DFT results

* Co/Si-terminated CoSi₂(110) with adsorbed CH₃CH₂CH₂CH₃: r²SCAN+rVV10//rev-vdW-DF2 (remark: the same calculation in rev-vdW-DF2 missed its lab check on binding energies) G_ads (harmonic), 10 Pa, 200 °C 0.62 eV, G_ads (harmonic), 10 Pa, 300 °C 0.85 eV, G_ads (harmonic), 10 Pa, 400 °C 1.07 eV
* Hf/N-terminated HfN(100) with adsorbed CH₃Cl: optB88-vdW//rev-vdW-DF2 (remark: the same calculation in rev-vdW-DF2 missed its lab check on binding energies) G_ads (harmonic), 10 Pa, 200 °C 0.43 eV, G_ads (harmonic), 10 Pa, 300 °C 0.64 eV, G_ads (harmonic), 10 Pa, 400 °C 0.84 eV
* NH₃ on aluminum-terminated D0₂₃-structured ZrAl₃(110): RPBE//rev-vdW-DF2 (remark: the same calculation in rev-vdW-DF2 missed its lab check on binding energies) G_ads (harmonic), 10 Pa, 200 °C 0.48 eV, G_ads (harmonic), 10 Pa, 300 °C 0.69 eV, G_ads (harmonic), 10 Pa, 400 °C 0.90 eV
* cod adsorbed on Al/Cu-terminated θ-CuAl2(101), cod: 1,5-cyclooctadiene: rev-vdW-DF2 (remark: this method missed its lab check on binding energies) G_ads (harmonic), 10 Pa, 200 °C 0.56 eV, G_ads (harmonic), 10 Pa, 300 °C 0.81 eV, G_ads (harmonic), 10 Pa, 400 °C 1.05 eV
* ring-closed CH₂CH₂CH₂CH₂CH₂ adsorbed on the aluminum-terminated (100) face of NiAl: optB88-vdW//rev-vdW-DF2 (remark: the same calculation in rev-vdW-DF2 missed its lab check on binding energies) G_ads (harmonic), 10 Pa, 200 °C 0.64 eV, G_ads (harmonic), 10 Pa, 300 °C 0.87 eV, G_ads (harmonic), 10 Pa, 400 °C 1.09 eV
* BCl3 adsorbed on Rh(100): rev-vdW-DF2 (remark: this method missed its lab check on binding energies) G_ads (harmonic), 10 Pa, 200 °C -0.39 eV, G_ads (harmonic), 10 Pa, 300 °C -0.14 eV, G_ads (harmonic), 10 Pa, 400 °C 0.10 eV
* AlH(CH₃)₂* on Al/Cu-terminated η2-CuAl(001), Miller indices in the b < c < a setting: rev-vdW-DF2 (remark: this method missed its lab check on binding energies) G_ads (harmonic), 10 Pa, 200 °C -0.35 eV, G_ads (harmonic), 10 Pa, 300 °C -0.07 eV, G_ads (harmonic), 10 Pa, 400 °C 0.20 eV
* CH3C(CH2)OH adsorbed on Al/Ru-terminated RuAl(110): rev-vdW-DF2 (remark: this method missed its lab check on binding energies) G_ads (harmonic), 10 Pa, 200 °C -0.08 eV, G_ads (harmonic), 10 Pa, 300 °C 0.21 eV, G_ads (harmonic), 10 Pa, 400 °C 0.49 eV
* (CH₃)₂NNH₂ on Pt(111): r²SCAN+rVV10//rev-vdW-DF2 (remark: the same calculation in rev-vdW-DF2 missed its lab check on binding energies) G_ads (harmonic), 10 Pa, 200 °C -0.67 eV, G_ads (harmonic), 10 Pa, 300 °C -0.41 eV, G_ads (harmonic), 10 Pa, 400 °C -0.15 eV
* Hacac adsorbed on Ni/Si-terminated NiSi(010) (axes b < a < c), Hacac: acetylacetone (enol): rev-vdW-DF2 (remark: this method missed its lab check on binding energies) G_ads (harmonic), 10 Pa, 200 °C -0.73 eV, G_ads (harmonic), 10 Pa, 300 °C -0.41 eV, G_ads (harmonic), 10 Pa, 400 °C -0.09 eV
* CHCCCH on Ir(100): optB88-vdW//rev-vdW-DF2 (remark: the same calculation in rev-vdW-DF2 missed its lab check on binding energies) G_ads (harmonic), 10 Pa, 200 °C -3.46 eV, G_ads (harmonic), 10 Pa, 300 °C -3.17 eV, G_ads (harmonic), 10 Pa, 400 °C -2.88 eV
* Al(iPr-amd)(C₂H₅)₂ adsorbed on the aluminum-terminated Ni₂Al₃(101̄1) slab, iPr-amd: N,N'-diisopropylacetamidinate: rev-vdW-DF2 (remark: this method missed its lab check on binding energies; some starts fell apart, so it may be short-lived) G_ads (harmonic), 10 Pa, 200 °C 0.04 eV, G_ads (harmonic), 10 Pa, 300 °C 0.42 eV, G_ads (harmonic), 10 Pa, 400 °C 0.80 eV